| Crystal | Space group | Case | Functional | Result |
|---|---|---|---|---|
| hexagonal Ti$_{3}$Cu$_{2}$In$_{3}$ | P-62m, hexagonal | - | PBEsol | mean density of states in a window of roughly ±0.2 eV centred on E$_{F}$ 0.909 states/eV per atom; spin polarization ratio near the Fermi energy -8.42 %; largest atomic spin magnetic moment 0.059 μB |
| monoclinic CaLa$_{2}$Ni$_{4}$Ga$_{2}$ | C2/m, monoclinic | shear strain of +0.75% between the [001] and [010] directions | r²SCAN | mean density of states in a window of roughly ±0.2 eV centred on E$_{F}$ 0.595 states/eV per atom; E$_{strain}$ 0.137 meV atom⁻¹; τ$_{shear}$ 0.296 GPa |